Computed values

barium bismuth oxide Ba$_{7}$Bi$_{4}$O in C2/m | HSE06 | calculated least direct gap: 1.38 eV
Tl$_{2}$Mg(CO$_{3}$)$_{2}$ in R-3 | r2SCAN+rVV10 | formation energy: -1.70 eV/atom